First-principles data

1. freestanding (010)-oriented HfO2 thin film 6 cation layers thick, cut from the ferroelectric orthorhombic Pca2_1 phase, polar axis c, 2×1 cell, bare, doped with 1 Al for Hf and 1 interstitial H per 53 Å² cell, dopants in the outermost cation layer at the face with the higher vacuum level before doping: r2SCAN+rVV10 (remark: not checked against measurements) mean change on doping in the bond vectors of cation layer 1, counted from the face with the higher vacuum level before doping 0.25 Å, mean change on doping in the bond vectors of cation layer 2, counted from the face with the higher vacuum level before doping 0.13 Å, mean change on doping in the bond vectors of cation layer 3, counted from the face with the higher vacuum level before doping 0.04 Å, mean change on doping in the bond vectors of cation layer 4, counted from the face with the higher vacuum level before doping 0.01 Å, mean change on doping in the bond vectors of cation layer 5, counted from the face with the higher vacuum level before doping 0.01 Å, mean change on doping in the bond vectors of cation layer 6, counted from the face with the higher vacuum level before doping 0.00 Å